crystal; space group; method; remark; E_mix (ref. Nb₃VO₈ and Ta₃VO₈, both C222) [meV atom⁻¹]
orthorhombic VNbTa₂O₈; C222; DFT-PBEsol; doubtful: the cell and its end members may not have kept one structure; 2.740